DFT results

Compound  Symmetry  Functional  Result
LiCoN  Pnma  r²SCAN  density 4.39 g/cm³; energy above competing phases 14 meV/atom; cohesive energy 3.95 eV/atom
Ag2MgGeO4  Pc  r2SCAN+rVV10  density 5.76 g/cm³; energy above competing phases 54 meV/atom; cohesive energy 4.46 eV/atom
Sc$_{6}$Sb$_{5}$S  C2/m  r²SCAN  density 5.22 g/cm³; energy above competing phases 35 meV/atom; cohesive energy 4.58 eV/atom; states at Fermi level 0.23 per eV per atom
K3AuSi4  Pmmn  r²SCAN  density 3.03 g/cm³; energy above competing phases -28 meV/atom; cohesive energy 3.29 eV/atom
Hf$_{3}$ZnN  Cmcm  r²SCAN  density 12.53 g/cm³; energy above competing phases -48 meV/atom; cohesive energy 6.05 eV/atom; states at Fermi level 0.61 per eV per atom
ZnSnNb$_{2}$O$_{8}$  C2/c  r²SCAN  density 6.02 g/cm³; cohesive energy 5.81 eV/atom
Nb3B3C  Cmcm  r2SCAN+rVV10  density 7.34 g/cm³; energy above competing phases 3 meV/atom; cohesive energy 7.48 eV/atom; states at Fermi level 0.22 per eV per atom
ErNiSn$_{4}$  Cmmm  r²SCAN  density 8.48 g/cm³; energy above competing phases 61 meV/atom; states at Fermi level 0.37 per eV per atom